| Formula | Case | Functional | Remark | Nuclear quadrupole coupling constant C_Q of ¹⁷O [MHz] | Quadrupole asymmetry parameter η |
|---|---|---|---|---|---|
| amorphous InGaZnO4 of low density (4.75 g/cm³) | O atom (bonded to 2 In and 2 Zn; 3.68 Å from the defect) at an O vacancy holding one H (charge +1; as H on metal; the missing O was bonded to 2 In, 1 Ga and 1 Zn; nearest metals Zn at 2.1 Å, Ga at 2.2 Å, In at 2.6 Å, In at 2.7 Å and Ga at 3.3 Å) | r²SCAN | such values missed their lab check; a learned potential made the glass | 2.39 | 0.56 |